DFT (r2SCAN) run on ordered Mg0.2Cd0.8S0.2Te0.8(010) surface (Cm, No. 8), t_film = 9.1 Å finished: average nearest-neighbor distance = 2.667 Å, height difference between the highest and lowest nuclei in the film = 7.443 Å, min. internuclear distance = 2.483 Å
DFT (PBEsol) run on TiTaRu4Al2 (R-3m), (11-20) surface, 8.6 Å film finished: average nearest-neighbor distance = 2.551 Å, height difference between the highest and lowest nuclei in the film = 6.588 Å, min. internuclear distance = 2.504 Å